DFT results

Calculations on Zr2(CN2)N2 [P-3m1, No. 164] with r2SCAN+rVV10 yield a calculated E_gap of 2.3 eV. Calculations on TbMoB4 [Pbam, No. 55] with hybrid DFT (HSE06) (remark: 4f levels left out) yield a calculated E_gap of 0.5 eV.